DFT results

Compound  Space group  System  Functional  Result
GaAlNa2S3Te  No. 1  -  DFT-PBEsol  longitudinal wave speed cL in a polycrystal 3.953 km s⁻¹; transverse elastic wave velocity in the polycrystal 1.996 km s⁻¹; elastic Debye temperature θD 228.9 K
AlFe2La  No. 166  -  DFT-PBEsol  net spin moment 0.76 μ_B/atom
GaCdSbSe  No. 160  -  hybrid DFT (HSE06)  volume per atom 29.0 Å³/atom
Rh2BaAs2  No. 139  using the BaRh2P2 cell parameters  r²SCAN+D3(BJ)+SOC  density of states N(E) averaged over approximately EF ± 0.2 eV 0.496 states/eV per atom